Formula & Symmetry & Case & Theory & Remark & Result \\
\hline
hydroxyl-terminated bixbyite In$_{2}$O$_{3}$(111) with 3.4 bridging OH groups per square nanometer & - & surface In atom (bonded to 5 O; 1.5 Å below the adsorbate-free surface's top heavy atom) beside the adsorbed product of the step O-InMe2* + H2O → O-InMe(OH)* + CH4 (earlier: InMe3 binds at O-H and loses Me as CH4), adsorbed at an areal density of 0.56/nm² & HSE06 ΔSCF on r²SCAN+rVV10 geometries & its lab check passed, but had no case like this; its calibration, in a metal, may not carry over; the product may have lower forms & In 3d5/2 core-level binding energy (CLBE, from the surface's pre-adsorption vacuum level, aligned to one measured peak) 448.81 eV \\
scission of a ring bond in cyclo[C(CH)CCCCH(O)]*, yielding CHC(C)CH(O)CC*, on Ir(100) & - & - & r²SCAN+rVV10//rev-vdW-DF2 & not checked against measurements & reaction energy at infinite separation of the adsorbed species -0.30 eV \\
bare Pd(111) surface & - & O atom (in CO; bonded to C) of the adsorbed product of the step CoCp(CO)2 → Co(C5H5)(CO)* + CO*, adsorbed at an areal density of 0.95/nm² & r²SCAN ΔSCF on r²SCAN+rVV10 geometries & its lab check passed, but had no case like this; may be in another magnetic state; the product may have lower forms & O 1s BE (vs. E$_{F}$, one-point calibration to experiment) 530.76 eV \\
MgZnSe2 & P-4m2 & vanadium (V, which isn't a vacancy) on Mg's site, an ordered alloy & r²SCAN+rVV10 with HSE06 band edges & this method missed its lab check & minimum stable charge q$_{min}$ 0.00 e \\
amorphous 10:1:1 indium-gallium-zinc oxide & - & O atom (bonded to 4 In at 2.06 to 2.38 Å), pristine structure from quench run 6 & r2SCAN meta-GGA & such values missed their lab check; a learned potential made the glass & oxygen-17 quadrupolar coupling C_Q 3.20 MHz; asymmetry parameter of the nuclear quadrupole interaction 0.88 \\
Cl at the Σ11 (113)[1-10] symmetric tilt grain boundary in fcc Ag & - & one solute atom per 0.70 nm² & RPBE & only its sign in r2SCAN was checked against measurements & Rice-Wang strengthening energy per solute atom (positive = strengthening, negative = embrittling), solute left at its as-cleaved site -1.63 eV \\
amorphous InGaO_x (In/Ga = 1/5) & - & O atom (neighbours Ga at 1.83 Å (which has 5 O), Ga at 1.83 Å (5 O), Ga at 2.04 Å (5 O)), defect-free, melt-quenched sample 3, broadened by 1 eV, energy scale aligned to the experimental peak of ZnO & LAK with a full core hole on r²SCAN geometries & not checked against measurements; a learned potential made the glass & maximum cross-section σ$_{max}$ of the 1st of 3 O K-edge absorption peaks 1.32 Mb; O K-edge XAS peak cross-section (peak 2 of 3) 0.72 Mb; absolute height of the 3rd of 3 oxygen K-edge absorption peaks 0.51 Mb \\
amorphous HfO$_{2}$ with 6.7 F atoms/nm² & - & C atom (bonded to 3 H and C) of intact adsorbed EtOH, adsorbed at an areal density of 0.84/nm² & r²SCAN ΔSCF on r²SCAN+rVV10 geometries & its lab check passed, but had no case like this; one small patch, and a learned potential made the glass; the surface is metastable, as it has a lower form; a bond of the surface opens & C 1s core-level binding energy (CLBE, from the surface's pre-adsorption vacuum level, aligned to one measured peak) 290.84 eV \\
bare Pnma-NiSi(010) (shortest cell edge along b) & - & surface Ni atom (bonded to 4 Si, and to Mg of the adsorbate; level with the adsorbate-free surface's top heavy atom) beside adsorbed MgCp2 (with a ligand detached from its metal), adsorbed at an areal density of 0.89/nm² & RPBE ΔSCF on r²SCAN+rVV10 geometries & its lab check passed, but had no case like this; the thin slab distorts; the surface is metastable, as it has a lower form; partly dissociated, with a bond stretched by over 18%; at best metastable, as a reacted form is lower & ΔBE(Ni 2p3/2) vs. the substrate peak -0.67 eV \\
corundum (Al$_{2}$O$_{3}$) & - & O–Hf complex (O$_\text{i}$–Hf$_\text{Al}$), C1-symmetric defect with net charge +2 & PBEsol at r²SCAN's lattice & - & O-O bond distance at the defect site 1.386 Å \\
amorphous 3:2:1 indium-gallium-zinc oxide & - & In atom (bonded to 6 O; 2.67 Å from the defect) at interstitial H (charge +1; as a hydroxyl; nearest metals Zn at 2.3 Å, In at 2.4 Å, In at 2.6 Å, In at 2.7 Å and In at 3.5 Å) & HSE06 on r²SCAN geometries & such values missed their lab check, which had only other elements; a learned potential made the glass & C_Q(¹¹⁵In) 178 MHz \\
dissociation of adsorbed CH$_{3}$CH(CH$_{3}$)NC(CH$_{2}$)NCH(CH$_{3}$)CH$_{3}$ into adsorbed CH$_{3}$CH(CH$_{3}$)NC(CH)NCH(CH$_{3}$)CH$_{3}$ and H on the Co/Si-terminated CoSi$_{2}$(110) surface & - & - & r²SCAN+rVV10//rev-vdW-DF2 & not checked against measurements & reaction energy at infinite separation of the adsorbed species -0.27 eV \\
2H-MoS$_{2}$ & - & Se–F complex (Se$_\text{S}$–F$_\text{S}$), 2H polytype, at the measured lattice, charge +1, atom: Se with 3 Mo at 2.51 to 2.53 Å, 6 S at 3.15 to 3.24 Å and 1 F at 3.18 Å, part of the defect & r²SCAN ΔSCF & such values missed their lab check, which had only other elements & Se 3d core-level shift with respect to Se_S in the 0 charge state 0.41 eV; initial-state component of the Se 3d XPS chemical shift, referenced to selenium substituting for sulfur in the 0 charge state 0.41 eV; final-state relaxation contribution to the Se 3d BE shift (reference: Se on the S sublattice at charge 0) 0.00 eV \\
tungstenite (WS$_{2}$) & P6$_{3}$/mmc & vacancy–N complex (V$_\text{S}$–N$_\text{S}$), 2H polytype, at the measured lattice, charge +1, C3v symmetry, local vibrational mode: the 2nd highest of 2 & HSE06 hybrid DFT & - & mode frequency (harmonic) 491 cm-1 \\
quartz-type GeO$_{2}$ & - & interstitial F (F$_\text{i}$), ground-state configuration along the migration path & DFT (PBEsol) & a rival form or path lies close; not checked against measurements & lowest principal elastic dipole moment at charge +1 and E$_{F}$ = E$_{v}$ (positive sign: defect expands the lattice) 0.8 eV; middle eigenvalue of the elastic dipole tensor, charge state +1, E$_{F}$ at the valence band maximum (positive for lattice expansion) 1.8 eV; largest principal value of the elastic dipole tensor in charge state +1 with the Fermi level at the VBM (positive for lattice expansion) 3.0 eV \\
aqueous cleavage of the Si-H bond of Si(OSiH3)(SiH3)2-H (a cluster model of silicon's native oxide) by acid hydrolysis with H3O⁺ & - & adduct-free direct pathway, 1 M etchant, 3 added explicit waters & ωB97M-V/C-PCM//B3LYP-D4 & this method missed its lab check; a structure keeps a stray imaginary mode; probably too high, as the hydronium must stay beside the bond & Gibbs free energy of activation ΔG‡ at 25 °C for the greatest climb from the reactants or any previously reached minimum 133.4 kJ mol⁻¹; common logarithm of the transition-state theory (TST) rate per bond per second in 1 molar etchant at 25 °C -10.6 \\
dissociation of adsorbed WCl$_{6}$ into adsorbed WCl$_{5}$ and Cl on I-covered, Si-terminated tetragonal WSi$_{2}$(112) (4.8 I nm⁻²) & - & lateral cell area: 1.24 nm² & r²SCAN+rVV10//rev-vdW-DF2 & the same calculation in rev-vdW-DF2 missed its lab check on clean surfaces' barriers; the saddle has no imaginary mode on a rigid slab; the layer rearranges into a higher form than its reference, and a lower one may exist; it binds differently on the clean surface & difference in gas-referenced transition-state energy between the covered and clean surfaces (covered − clean) 2.43 eV \\
monolayer PbTe in the SnS structure & - & nonpolar reference, at the polar phase's lattice & r²SCAN+rVV10 & not checked against measurements; it has no polar well & relative energy (polar phase set to zero) 0.02 meV per 4-atom cell \\
S replacing Co at the coincident-site interface formed by Si-terminated CoSi$_{2}$(111) and Si-terminated 3C-SiC(111) & - & areal solute density 1/1.10 nm⁻², commensurate 9:13 surface cells, θ = 13.9°, ε(SiC) = 1.5%, 1.5% & RPBE & not checked against measurements; an idealized interface, with no sites tried inside the SiC & E$_{seg}$,min (from a substitutional site in bulk CoSi$_{2}$, negative if bound) -0.50 eV \\
a free-standing (0001) film of 6 cation layers cut from wurtzite (P63mc) ZnO & - & 2×2 cell, with 3 × (F⁻ added on the positive face and H⁺ added on the negative face) per 36 Å² cell & r²SCAN+rVV10 & not checked against measurements & mean bond length of oxygen with 3 cation neighbours on the negatively polarised face 1.91 Å; average Bader charge of O bonded to 3 cations at the negative polar face -1.26 e; average cation–OH bond length for 3-fold coordinated OH on the negative polar surface 2.05 Å; average Bader charge of OH coordinated to 3 cations on the negatively polarized surface -0.72 e \\
clean anatase TiO$_{2}$(101) & - & reaction Ti* + 4 Htfac(g) → Ti vacancy holding 4 H + Ti(tfac)4(g) (tfac = trifluoroacetylacetonate) at a top Ti atom (originally bonded to 5 O), A = 1.55 nm² per surface cell & r²SCAN+rVV10 & this method missed its lab check on which materials etch & ΔE$_{rxn}$ per atom removed (overall reaction) -1.18 eV \\
intermediate of the gas-phase ligand exchange Sc(Me-amd)Cp2 + AlCl3 → ScCp2Cl + Al(Me-amd)Cl2 & - & singlet, with both the old and the new bonds; Me-amd: N,N'-dimethylacetamidinate & r²SCAN-D4//ωB97X-D3(BJ) & not checked against measurements & H(298 K) − ΣH(free reactants, 298 K) -172.9 kJ mol⁻¹ \\
N_O in amorphous In-Ga-Zn-O (In:Ga:Zn = 1:1:4) & - & threefold O site in the pristine host, with Ga at 1.83 Å, Zn at 1.98 Å and In at 2.05 Å & r2SCAN meta-GGA & a learned potential made the glass; not checked against measurements, and a related check on crystals missed; a single hole may be bound too weakly; one site in one model; includes a lasting rearrangement of the glass & effective U parameter (correlation energy) -0.05 eV \\
2H-CdSe (P6₃mc) with In substituting for 1.39% of the Cd, 2.4×10²⁰ cm⁻³ & - & neutral dopants in a periodic supercell, lattice constants fixed at the undoped r2SCAN+rVV10 values, without SOC & TASK on r²SCAN geometries & not checked against measurements & dopant scattering strength for electrons 0.56 eV from the band edge at scattering vector 0.30 Å⁻¹, as rms matrix element times cell volume 350 eV Å³ \\